Crystal & Functional & Remark & log10 k_HPL at 100 °C (k in cm³/molecule/s) & log10 k_HPL at 200 °C (k in cm³/molecule/s) & log10 k_HPL at 300 °C (k in cm³/molecule/s) & log10 k_HPL at 400 °C (k in cm³/molecule/s) \\
\hline
vapor-phase conversion of Hf(CH₃O)₄ and Si₂H₆ into HfH(CH₃O)₃ and CH₃OSiH₂SiH₃ by exchange of ligands & transition-state theory with Eckart tunneling on ωB97M-V//ωB97X-D3(BJ) & not checked against measurements & -19.6 & -18.1 & -17.3 & -16.7 \\